{"formula": "a free-standing (110) film of 7 cation layers cut from tetragonal (P42/nmc) Hf0.5Zr0.5O2", "case": "indexed on a 3.6 × 3.6 × 5.2 Å cell, Hf and Zr in alternate planes, bare", "xc": "HSE06 on r²SCAN+rVV10 geometries", "remark": "not checked against measurements; the film left that phase as it relaxed, and what it became depends on the search", "surface excess energy per unit area relative to the parent crystal, averaged over both sides [J m-2]": 1.111, "ΔE_tot w.r.t. the bulk P21/c phase [meV per cation]": 384.5, "magnitude of the vacuum potential step across the slab [eV]": 0.11}
{"formula": "free-standing (001) slab of tetragonal (P42/nmc) ZrO2 with 2 cation layers", "case": "2 oxygen per 26 Å² of each face exchanged for 2 fluorine apiece, indices for lattice parameters 3.6, 3.6 and 5.2 Å", "xc": "one-shot HSE06 on r²SCAN+rVV10 orbitals and geometries", "remark": "not checked against measurements; the film left that phase as it relaxed, and what it became depends on the search", "excess energy normalised to surface area, averaged over both sides, taking the crystal and free HF and H2O at 0 K as zero [J m-2]": -1.322, "excess energy over the bulk monoclinic (P21/c) polymorph and free HF and H2O molecules at 0 K [meV per cation]": -969.8, "total-energy change per oxygen atom of the bare film replaced by 2 F, with uptake of HF and release of H2O (exothermic if negative) [eV]": -2.003}
{"formula": "a free-standing (001) film of 6 cation layers cut from tetragonal (P42/nmc) HfO2", "case": "indexed on a 3.6 × 3.6 × 5.2 Å cell, with 4 H2O taken up on each face per 25 Å² cell", "xc": "PBEsol on r²SCAN+rVV10 geometries", "remark": "not checked against measurements; the film left that phase as it relaxed, and what it became depends on the search", "slab energy in excess of the bulk crystal and free H2O at 0 K, divided by the total area of both surfaces [J m-2]": -1.379, "ΔE vs. bulk m-phase (P21/c) and free H2O at 0 K [meV per cation]": -229.8}